{"compound": "clean Mo(110)", "system": "trimethylindium adsorbed on a full inhibitor layer of aniline (bound by aniline → C6H6N* + ½ H2; 2.6 per nm²), less one molecule per cell,, 1.54 nm² supercell", "method": "r2SCAN+rVV10", "minimum interatomic distance between C of the adsorbed molecule and Mo of the substrate surface [angstrom]": 2.30, "minimum interatomic distance between In of the adsorbed molecule and Mo of the substrate surface [angstrom]": 2.93, "Δz of the precursor's In from the undisturbed layer's top heavy atom, positive above it [angstrom]": 0.1, "net molecular charge in the adsorbed state (Bader partitioning) [e]": -0.62}